With r²SCAN, we obtain for an O atom (bonded to 2 Ga and 1 Zn; to 1 In, 2 Ga and 1 Zn without the defect; 2.53 Å from the defect) at interstitial H (charge -1; as a hydroxyl; nearest metals Zn at 2.4 Å, Ga at 2.5 Å, In at 2.5 Å, In at 2.8 Å and Ga at 3.2 Å) in reduced-density amorphous InGaZnO4 (ρ = 5.53 g cm⁻³) (remark: such values missed their lab check; a learned potential made the glass; metals trap two of the electrons, and in HSE06 such forms are almost never as stable as charge +1; includes a lasting rearrangement of the glass) a ¹⁷O NMR quadrupolar coupling parameter C_Q of 5.20 MHz and an asymmetry ηQ of the quadrupole coupling tensor of 0.62.